DFT results

Within EAM (force field), the (101) surface of CuAl2-type Ta2Ni (I4/mcm) (7.5 Å film) is found to have a surface energy of 2.28 J/m².
A (1 0 0) slab of In₃P₂As (I4̄m2) (film 8.4 angstroms in thickness) was studied in PBE+D4, where its ionization energy equals 5.15 eV.
Within hybrid DFT (HSE06), a (112̄0) slab of TiSiC₂ (P3m1) (film 6.5 angstroms in thickness) is found to have an electron affinity of 3.00 eV.
Hf₂TiGeO₈ (P2) was studied in optB88-vdW, where its energy of mixing from HfTiO4 and HfGeO4 in the P2/c structure equals -2.248 meV/atom.
Within PET-OMat-S (machine-learned potential), a (0 1 0) slab of ordered PtGe₀.₅Si₀.₅ (Pmc2₁) (film 6.1 angstroms in thickness) is found to have a surface energy of 1.44 J/m².
A (101̄0) slab of CrFeTe₂ (chromium iron telluride) (P3̄m1) (film 13.9 angstroms in thickness) was studied in DFT-PBEsol, where its magnetic moment equals 1.00 μB per atom.
Within DFT (LDA), a (0001) slab of Pd-In compound Pd₂In₃ (P3̄m1) (film 16.9 angstroms in thickness) is found to have a density of states within about 0.2 eV of the Fermi level of 0.393 states/eV per atom.
Ga₂AlPAs₂ (P3m1) was studied in DFT-PBEsol, where its lattice constant a equals 3.957 Å and its lattice constant c equals 9.688 Å.
A (1 0 0) slab of FeSeS (Pmn2₁) (film 6.9 angstroms in thickness) was studied in DFT-PBEsol (remark: doubtful), where its surface energy equals 1.45 J/m².
Within PBE+D4, Ag substituting for In in In (Fm-3m) (1 in 27) is found to have a density of states within about 0.4 eV of the Fermi level of 0.451 states/eV per atom.
In experiments on undoped Mg2SiO4 (forsterite, Pnma), the band gap is 8.4 eV (single crystal). Within DFT (r2SCAN), the point defect Sn_Si in Mg₂SiO₄ (Fd3̄m) (1 out of 8) is found to have a computed widest gap near the Fermi level of 4.754 eV and a computed gap between filled and empty levels of 4.754 eV.
Within rev-vdW-DF2, HfZr₂N₃ (hafnium zirconium nitride) (C2/m) is found to have a computed band gap of 0.00 eV.
A neutral Mn-on-Hg antisite in CsCl-type MnHg (Pm-3m) (32-atom cell) was studied in DFT-PBE, where its mean outward shift of the defect site's first shell of neighbours equals -0.078 Å and its largest shift of a host atom equals 0.141 Å.
Within PBE0@PBE, KInS₂ (potassium indium sulfide) (R3̄m) is found to have a computed smallest direct gap of 3.710 eV.
Within PET-OMat-S (machine-learned potential), Hf₂ZrMoC₄ (hafnium zirconium molybdenum carbide) (C2/m) is found to have a bulk modulus of 251 GPa.
Within DFT (r2SCAN), Al substituting for Ga in full-Heusler Co2ZrGa (Fm-3m) (1 in 8) is found to have a density of states within about 0.4 eV of the Fermi level of 0.472 states/eV per atom, a spin polarisation near the Fermi level of 45.51 %, a net spin moment of the cell of 8.095 μB and a largest spin moment on one atom of 0.776 μB.